First-principles data

| Formula | Space group | Case | Method | Theoretical smallest direct gap [eV] | measured |
|---|---|---|---|---|---|
| tetragonal calcium oxide | P4_2/mnm | - | evGW0@r2SCAN | 4.991 | CaO (phase not stated): smallest direct gap = 6.88 eV (2 K, at X) |
| weberite-type La3TaO7 | Cmcm | -2% uniaxial strain along [010] | r2SCAN0+SOC | 6.033 | unstrained La3TaO7 (orthorhombic weberite, Cmcm): band gap = 4.6 eV |